Calculated properties

[r2SCAN+U] GaFe7Mn2Ba2O16 (space group P2, monoclinic): density = 5.03 g/cm³, energy above competing phases = 34 meV/atom
[r2SCAN+rVV10] BiGa2O5 (space group Pnma): formation energy = -1.71 eV/atom
[r2SCAN+U] CuNi2O3 (space group C2/m): shear modulus = 79 GPa, Young's modulus = 208 GPa
[r²SCAN] B2O3 (space group Cc): net magnetic moment = 0.00 μB/atom